Calculated properties

tetragonal BaCaMg (P4/nmm) was studied in r2SCAN, where its volume per atom equals 42.4 A^3/atom. Within r2SCAN, rhombohedral TaMo$_6$ (R$\bar{3}$m) (biaxially strained by +2% in the (0001) plane) (remark: without LO-TO splitting) is found to have a highest-frequency Γ mode without LO–TO splitting of 240 1/cm. monoclinic Mo$_2$InGaO$_6$ (Pm) was studied in HSE06, where its highest Γ-point phonon frequency of the simulation cell equals 768.7 1/cm and its largest single-site spin moment (m$_{max}$) equals 1.315 Bohr magnetons. wolframite-type MgWO$_4$ (biaxially strained by +0.8% in the (001) plane) was studied in PBEsol, where its static k value equals 13.9. Measurements on unstrained MgWO4 (P2/c) find a static permittivity of 18 (298 K, eps22 component, 5-500 kHz). Within LDA, Rb2TlCO3F (P21/m, No. 11) is found to have a volume per atom of 16.8 A^3/atom. Within evGW@r²SCAN, rhombohedral RbAg$_2$YCl$_6$ (R$\bar{3}$) is found to have a calculated band gap of 6.46 eV. Mo3Ru (P4/mmm) (on the lattice of Ta3Ru) was studied in PBEsol, where its electronic density of states near the Fermi level (within about 0.2 eV) equals 1.290 states/eV per atom and its mean magnitude of the group velocity on the Fermi surface equals 3.091 10⁵ m/s. CsRbPb2I6 (Pmn21) was studied in r²SCANh+SOC, where its calculated band gap equals 2.57 eV.